## CoSi (Immm), +3.38% shear strain between [010] and [001]
PBEsol results
lowest Γ-point phonon frequency excluding acoustic modes (imaginary reported as negative): 173.2 cm⁻¹

## NbCr2C2 (R-3m)
r2SCAN results
lowest Γ-point phonon frequency excluding acoustic modes (imaginary reported as negative): 134.8 cm⁻¹

## CdGa2Te4 (P-42m)
PBEsol results
lowest Γ-point phonon frequency excluding acoustic modes (imaginary reported as negative): 44.08 cm⁻¹

## Mg4Au4GaSn3 (P-43m), constrained to the Mg4Au4Al3Ga lattice
MACE-MPA-0 (machine-learned potential) results
lowest Γ-point phonon frequency excluding acoustic modes (imaginary reported as negative): 61.43 cm⁻¹